{"formula": "Q³ α-cristobalite SiO₂(101) surface (4.9 SiOH nm⁻²)", "case": "band of the bend of OH bonded to Si (mixed with the bend of CH bonded to two C and Hf; the higher in wavenumber of 2 such; one mode per cell) at the reacting site after the step O-H* + Hf(MeCp)2Me(OMe) → O-Hf(MeCp)2(OMe)* + CH4, supercell cross-section 1.6 nm²", "xc": "rev-vdW-DF2", "remark": "not checked against measurements; the product may have lower forms", "infrared intensity (per cell, field normal to the surface) [km/mol]": 28}
{"formula": "otherwise H-covered Si(110)", "case": "band of the Sb-H stretch of SbH2 bonded to Si (2 modes per cell) at the reacting site after the step SbH3(g) → SbH2* + H* (at two bonded surface atoms (bare Si and bare Si)), 1.3 nm² cell", "xc": "rev-vdW-DF2", "remark": "not checked against measurements; the product may have lower forms", "infrared intensity (per cell, field normal to the surface) [km/mol]": 28}